formula & case & theory & remark & result \\
\hline
bare TiN(100) & MoO2Cl2 adsorbed on a full inhibitor layer of 1,3-diisopropylimidazol-2-ylidene (bound by IiPr → C9H15N2* + ½ H2; 1.7 per nm²), less one molecule per cell,, 1.78 nm² cell & r2SCAN+rVV10 & its electronic state is in doubt & shortest distance from the molecule's O to the surface's Ti 1.88 Å; shortest distance from the molecule's Mo to the surface's N 2.02 Å; height of the precursor's Mo above the undisturbed layer's top heavy atom -2.5 Å; net Bader charge of the adsorbed molecule -1.74 e \\
bare C54 TiSi$_2$(001) surface & H2O adsorbed on a full inhibitor layer of butylphosphonic acid (bound by BuPO3H2 → PC4H10O3* + H*; 3.8 per nm²), 1.57 nm² of surface per supercell & r2SCAN+rVV10 & includes a rearrangement of the surface; the slab has a lower form & shortest distance from the molecule's O to the surface's Ti 2.13 Å; shortest distance from the molecule's H to the surface's O 1.62 Å; elongation of the molecule's most stretched O-H bond on adsorption 4 %; net Bader charge of the adsorbed molecule 0.01 e \\